Simulation summary

Crystal	System	Theory	Remark	Energy difference between substitutional Cu and the most stable state of Cu there [eV]
Cu diffusion along the coincidence interface of Ru(0001) with Ti(0001)	matched at 16:13 surface cells, rotated by 13.9°, Ti strained by 2.2% and 2.2%	DFT-PBEsol	the same calculation in r2SCAN missed its lab check; an idealized interface	0.00
Cu diffusion along the coincidence interface of Rh(111) with Ti-terminated TiN(111)	matched at 16:13 surface cells, rotated by 13.9°, TiN strained by -0.4% and -0.4%	DFT-PBEsol	the same calculation in r2SCAN missed its lab check; an idealized interface	0.00